Simulation summary

r2SCAN predicts that a neutral Cu-on-Pt antisite in PtCu2Al in I-4m2 (32-atom cell) has an average outward breathing displacement of the defect's nearest neighbours of -0.037 angstrom and a maximum atomic displacement in the host lattice of 0.099 angstrom.